{"compound": "Sb5O6(PO4)", "space_group": "P212121", "method": "r²SCAN", "remark": "signs depend on the cell's orientation", "e14 component of the piezoelectric stress tensor [C/m²]": -0.28, "e25 component of the piezoelectric stress tensor [C/m²]": 0.08, "e36 component of the piezoelectric stress tensor [C/m²]": -0.20}